Calculated properties

Calculations on a neutral tantalum vacancy (V_Ta) in tetragonal TiTaRu₂ (space group #123) (32-atom supercell, referenced to the pure elements) with MACE-MPA-0 (machine-learned potential) yield a formation energy of 1.72 eV.
Calculations on neutral antisite yttrium on the lutetium sublattice (Y_Lu) in orthorhombic Lu₂YN₃ (space group #71) (30-atom supercell, referenced to the pure elements) with PBE (remark: doubtful) yield a formation energy of 0.14 eV.